With TASK on r2SCAN geometries, we obtain for Ge (Fd-3m) with Pb on 1.56% of the Ge sites (6.8×10²⁰ cm⁻³) (periodic array of neutral dopants, at the undoped r2SCAN lattice, no spin-orbit coupling, conduction band edge taken at L) (remark: not checked against measurements) a shift of the valence band edge on doping (aligned at the host's cores) of 0.046 eV, a spectral weight kept by the valence band edge of 98 %, a share of the valence band edge on Pb of 2.8 %, a shift of the conduction band edge on doping (aligned at the host's cores) of -0.001 eV, a spectral weight kept by the conduction band edge of 98 % and a share of the conduction band edge on Pb of 1.6 %. With HSE06 on r2SCAN geometries, we obtain for the F-43m phase of SiGe with Sn-for-Ge substitution at 6.25% of the Ge positions (doping level 1.5×10²¹ cm⁻³) (ordered alloy, periodically repeated neutral dopants, lattice constants fixed at the undoped r2SCAN values, no SOC) (remark: not checked against measurements) a shift of the valence band edge on doping (aligned at the host's cores) of 0.045 eV, a spectral weight kept by the valence band edge of 98 %, a share of the valence band edge on Sn of 5.8 %, a shift of the conduction band edge on doping (aligned at the host's cores) of 0.003 eV, a spectral weight kept by the conduction band edge of 99 % and a share of the conduction band edge on Sn of 4.0 %. Calculations on the F-43m phase of InAs with Ge-for-As substitution at 6.25% of the As positions (doping level 1.1×10²¹ cm⁻³) (ordered doping with neutral centers, lattice parameters constrained to undoped r2SCAN+rVV10 values, excluding spin-orbit coupling) with LAK on r2SCAN geometries (remark: not checked against measurements) yield a shift of the valence band edge on doping (aligned at the host's cores) of 0.206 eV, a spectral weight kept by the valence band edge of 91 %, a share of the valence band edge on Ge of 11 %, a shift of the conduction band edge on doping (aligned at the host's cores) of 0.145 eV, a spectral weight kept by the conduction band edge of 98 % and a share of the conduction band edge on Ge of 2.9 %. Calculations on Ge (Fd-3m) doped with 0.463 at.% substitutional Al (2.0×10²⁰ cm⁻³) (periodically repeated neutral dopants, lattice constants fixed at the undoped r2SCAN values, no SOC, L-point conduction band edge) with TASK on r2SCAN geometries (remark: not checked against measurements) yield a shift of the valence band edge on doping (aligned at the host's cores) of 0.028 eV, a spectral weight kept by the valence band edge of 99 %, a share of the valence band edge on Al of 0.4 %, a shift of the conduction band edge on doping (aligned at the host's cores) of 0.023 eV, a spectral weight kept by the conduction band edge of 99 % and a share of the conduction band edge on Al of 0.2 %. Calculations on Si3Ge (P-4m2) with C on 0.694% of the Si sites (2.5×10²⁰ cm⁻³) (ordered alloy, periodic array of neutral dopants, site beside 4 Si, at the undoped r2SCAN lattice, site symmetry -42m, no spin-orbit coupling) with LAK on r2SCAN geometries (remark: not checked against measurements; another form is close in energy, and other methods may prefer it) yield a shift of the valence band edge on doping (aligned at the host's cores) of 0.001 eV, a spectral weight kept by the valence band edge of 98 %, a share of the valence band edge on C of 0.4 %, a shift of the conduction band edge on doping (aligned at the host's cores) of -0.008 eV, a spectral weight kept by the conduction band edge of 99 % and a share of the conduction band edge on C of 0.0 %. Calculations on SiGe:P (F-43m, N_P = 3.7×10²⁰ cm⁻³, 1.56% of Si sites) (ordered alloy, periodically repeated neutral dopants, lattice constants fixed at the undoped r2SCAN values, no SOC) with TASK on r2SCAN geometries (remark: not checked against measurements) yield a shift of the valence band edge on doping (aligned at the host's cores) of -0.028 eV, a spectral weight kept by the valence band edge of 99 %, a share of the valence band edge on P of 0.6 %, a shift of the conduction band edge on doping (aligned at the host's cores) of -0.050 eV, a spectral weight kept by the conduction band edge of 96 % and a share of the conduction band edge on P of 3.7 %. With LAK on r2SCAN geometries, we obtain for R3m InGaZnO₄ with Hf substituted for 6.25% of the Ga atoms (7.7×10²⁰ cm⁻³) (layered Ga/Zn ordering, periodically repeated neutral impurities, r2SCAN lattice of the pure host crystal, spin-orbit coupling not included) (remark: not checked against measurements) a shift of the valence band edge on doping (aligned at the host's cores) of -0.027 eV, a spectral weight kept by the valence band edge of 96 %, a share of the valence band edge on Hf of 0.1 %, a shift of the conduction band edge on doping (aligned at the host's cores) of 0.027 eV, a spectral weight kept by the conduction band edge of 99 % and a share of the conduction band edge on Hf of 0.7 %. With HSE06 on r2SCAN geometries, we obtain for GaN (P63mc) with S on 2.08% of the N sites (9.2×10²⁰ cm⁻³) (periodic array of neutral dopants, at the undoped r2SCAN lattice, no spin-orbit coupling) (remark: not checked against measurements) a shift of the valence band edge on doping (aligned at the host's cores) of -0.033 eV, a spectral weight kept by the valence band edge of 99 %, a share of the valence band edge on S of 1.1 %, a shift of the conduction band edge on doping (aligned at the host's cores) of -0.097 eV, a spectral weight kept by the conduction band edge of 98 % and a share of the conduction band edge on S of 0.8 %. Calculations on Bi-substituted 3C-SiC (F-43m) at a doping level of 1.8×10²¹ atoms/cm³ (3.7% of Si lattice positions) (neutral dopants in a periodic supercell, undoped r2SCAN lattice parameters, without SOC) with r2SCAN (remark: not checked against measurements) yield a shift of the valence band edge on doping (aligned at the host's cores) of -0.057 eV, a spectral weight kept by the valence band edge of 95 %, a share of the valence band edge on Bi of 2.6 %, a shift of the conduction band edge on doping (aligned at the host's cores) of -0.056 eV, a spectral weight kept by the conduction band edge of 97 % and a share of the conduction band edge on Bi of 6.1 %. With TASK on r2SCAN geometries, we obtain for Si (Fd-3m) doped with 1.56 at.% substitutional As (7.7×10²⁰ cm⁻³) (neutral dopants in a periodic supercell, undoped r2SCAN lattice parameters, without SOC) (remark: not checked against measurements) a shift of the valence band edge on doping (aligned at the host's cores) of -0.057 eV, a spectral weight kept by the valence band edge of 99 %, a share of the valence band edge on As of 1.6 %, a shift of the conduction band edge on doping (aligned at the host's cores) of -0.082 eV, a spectral weight kept by the conduction band edge of 91 % and a share of the conduction band edge on As of 4.5 %. With LAK on r2SCAN geometries, we obtain for P42/mnm SnO₂ with [Mo_Sn] = 1.1×10²¹ cm⁻³ (4.17% of Sn sites) (neutral dopants in a periodic supercell, undoped r2SCAN lattice parameters, without SOC) (remark: not checked against measurements) a shift of the valence band edge on doping (aligned at the host's cores) of 0.006 eV, a spectral weight kept by the valence band edge of 100 %, a share of the valence band edge on Mo of 0.0 %, a spin splitting of the valence band edge (minority minus majority) of 0.006 eV, a shift of the conduction band edge on doping (aligned at the host's cores) of 0.144 eV and a spectral weight kept by the conduction band edge of 96 %. With HSE06 on r2SCAN geometries, we obtain for SnO2 (P42/mnm) with Ge on 3.12% of the Sn sites (8.6×10²⁰ cm⁻³) (periodic array of neutral dopants, at the undoped r2SCAN lattice, no spin-orbit coupling) (remark: not checked against measurements) a shift of the valence band edge on doping (aligned at the host's cores) of 0.043 eV, a spectral weight kept by the valence band edge of 97 %, a share of the valence band edge on Ge of 0.0 %, a shift of the conduction band edge on doping (aligned at the host's cores) of -0.059 eV, a spectral weight kept by the conduction band edge of 99 % and a share of the conduction band edge on Ge of 2.2 %. With TASK on r2SCAN geometries, we obtain for 3C-SiC (space group F-43m) with 1.56% of the Si atoms replaced by Sn (7.6×10²⁰ cm⁻³) (neutral dopants in a periodic supercell, undoped r2SCAN lattice parameters, without SOC) (remark: not checked against measurements) a shift of the valence band edge on doping (aligned at the host's cores) of 0.016 eV, a spectral weight kept by the valence band edge of 95 %, a share of the valence band edge on Sn of 1.9 %, a shift of the conduction band edge on doping (aligned at the host's cores) of 0.011 eV, a spectral weight kept by the conduction band edge of 99 % and a share of the conduction band edge on Sn of 2.1 %. Calculations on 3C-SiC (F-43m) with As on 0.926% of the Si sites (4.5×10²⁰ cm⁻³) (periodic array of neutral dopants, at the undoped r2SCAN lattice, no spin-orbit coupling) with r2SCAN (remark: not checked against measurements) yield a shift of the valence band edge on doping (aligned at the host's cores) of -0.015 eV, a spectral weight kept by the valence band edge of 99 %, a share of the valence band edge on As of 0.1 %, a shift of the conduction band edge on doping (aligned at the host's cores) of -0.023 eV, a spectral weight kept by the conduction band edge of 100 % and a share of the conduction band edge on As of 1.3 %. With LAK on r2SCAN geometries, we obtain for Al-substituted In₂O₃ (Ia-3, 1.56% of In atoms replaced, dopant density 4.8×10²⁰ cm⁻³) (uncharged dopants in a regular array, each next to 6 oxygen atoms, r2SCAN lattice as before doping, point symmetry -3 at the dopant, SOC ignored) (remark: not checked against measurements; another form is close in energy, and other methods may prefer it) a shift of the valence band edge on doping (aligned at the host's cores) of 0.012 eV, a spectral weight kept by the valence band edge of 97 %, a share of the valence band edge on Al of 0.0 %, a shift of the conduction band edge on doping (aligned at the host's cores) of 0.008 eV, a spectral weight kept by the conduction band edge of 100 % and a share of the conduction band edge on Al of 0.4 %. With HSE06 on r2SCAN geometries, we obtain for Bi-substituted 3C-SiC (F-43m) at a doping level of 3.0×10²¹ atoms/cm³ (6.25% of Si lattice positions) (neutral dopants in a periodic supercell, undoped r2SCAN lattice parameters, without SOC) (remark: not checked against measurements) a shift of the valence band edge on doping (aligned at the host's cores) of -0.112 eV, a spectral weight kept by the valence band edge of 91 %, a share of the valence band edge on Bi of 3.7 %, a shift of the conduction band edge on doping (aligned at the host's cores) of -0.153 eV, a spectral weight kept by the conduction band edge of 94 % and a share of the conduction band edge on Bi of 9.2 %. Calculations on SiGe:N (F-43m, N_N = 7.3×10²⁰ cm⁻³, 3.12% of Si sites) (ordered alloy, periodically repeated neutral dopants, lattice constants fixed at the undoped r2SCAN values, no SOC) with TASK on r2SCAN geometries (remark: not checked against measurements) yield a shift of the valence band edge on doping (aligned at the host's cores) of -0.057 eV, a spectral weight kept by the valence band edge of 94 %, a share of the valence band edge on N of 2.0 %, a shift of the conduction band edge on doping (aligned at the host's cores) of 0.010 eV, a spectral weight kept by the conduction band edge of 58 % and a share of the conduction band edge on N of 3.7 %. With TASK on r2SCAN geometries, we obtain for Ge (Fd-3m) doped with 1.56 at.% substitutional Sb (6.8×10²⁰ cm⁻³) (periodically repeated neutral dopants, lattice constants fixed at the undoped r2SCAN values, no SOC, L-point conduction band edge) (remark: not checked against measurements) a shift of the valence band edge on doping (aligned at the host's cores) of -0.058 eV, a spectral weight kept by the valence band edge of 100 %, a share of the valence band edge on Sb of 2.2 %, a shift of the conduction band edge on doping (aligned at the host's cores) of -0.065 eV, a spectral weight kept by the conduction band edge of 99 % and a share of the conduction band edge on Sb of 2.6 %. With r2SCAN, we obtain for Si (Fd-3m) doped with 0.463 at.% substitutional Ge (2.3×10²⁰ cm⁻³) (neutral dopants in a periodic supercell, undoped r2SCAN lattice parameters, without SOC) (remark: not checked against measurements; the relaxation didn't fully converge) a shift of the valence band edge on doping (aligned at the host's cores) of 0.003 eV, a spectral weight kept by the valence band edge of 100 %, a share of the valence band edge on Ge of 0.8 %, a shift of the conduction band edge on doping (aligned at the host's cores) of 0.001 eV, a spectral weight kept by the conduction band edge of 100 % and a share of the conduction band edge on Ge of 0.5 %. With r2SCAN, we obtain for 4H-SiC (P63mc) with Al on 6.25% of the Si sites (3.0×10²¹ cm⁻³) (periodic array of neutral dopants, site beside 4 C (hexagonal), at the undoped r2SCAN lattice, site symmetry 3m, no spin-orbit coupling) (remark: not checked against measurements; another form is close in energy, and other methods may prefer it) a shift of the valence band edge on doping (aligned at the host's cores) of 0.217 eV, a spectral weight kept by the valence band edge of 78 %, a share of the valence band edge on Al of 5.7 %, a shift of the conduction band edge on doping (aligned at the host's cores) of 0.136 eV, a spectral weight kept by the conduction band edge of 99 % and a share of the conduction band edge on Al of 1.7 %. Calculations on SiGe:Sn (F-43m, N_Sn = 2.2×10²⁰ cm⁻³, 0.926% of Ge sites) (ordered alloy, periodically repeated neutral dopants, lattice constants fixed at the undoped r2SCAN values, no SOC) with r2SCAN (remark: not checked against measurements) yield a shift of the valence band edge on doping (aligned at the host's cores) of 0.007 eV, a spectral weight kept by the valence band edge of 100 %, a share of the valence band edge on Sn of 0.9 %, a shift of the conduction band edge on doping (aligned at the host's cores) of 0.001 eV, a spectral weight kept by the conduction band edge of 100 % and a share of the conduction band edge on Sn of 0.6 %. Calculations on GaAs:Be (F-43m, N_Be = 3.4×10²⁰ cm⁻³, 1.56% of Ga sites) (neutral dopants in a periodic supercell, undoped r2SCAN lattice parameters, without SOC) with TASK on r2SCAN geometries (remark: not checked against measurements) yield a shift of the valence band edge on doping (aligned at the host's cores) of 0.032 eV, a spectral weight kept by the valence band edge of 99 %, a share of the valence band edge on Be of 0.3 %, a shift of the conduction band edge on doping (aligned at the host's cores) of 0.040 eV, a spectral weight kept by the conduction band edge of 99 % and a share of the conduction band edge on Be of 0.2 %. With LAK on r2SCAN geometries, we obtain for GaAs:Te (F-43m, N_Te = 6.9×10²⁰ cm⁻³, 3.12% of As sites) (neutral dopants in a periodic supercell, undoped r2SCAN lattice parameters, without SOC) (remark: not checked against measurements) a shift of the valence band edge on doping (aligned at the host's cores) of -0.051 eV, a spectral weight kept by the valence band edge of 100 %, a share of the valence band edge on Te of 2.8 %, a shift of the conduction band edge on doping (aligned at the host's cores) of -0.034 eV, a spectral weight kept by the conduction band edge of 96 % and a share of the conduction band edge on Te of 0.6 %. With TASK on r2SCAN+rVV10 geometries, we obtain for 2H-MoSe2 (P63/mmc) with Br on 1.56% of the Se sites (5.0×10²⁰ cm⁻³) (bulk layered crystal, periodic array of neutral dopants, at the undoped r2SCAN+rVV10 lattice, no spin-orbit coupling) (remark: not checked against measurements; its carriers are neither clearly free nor bound) a shift of the valence band edge on doping (aligned at the host's cores) of -0.017 eV, a spectral weight kept by the valence band edge of 99 %, a share of the valence band edge on Br of 0.1 % and a spin splitting of the valence band edge (minority minus majority) of 0.028 eV.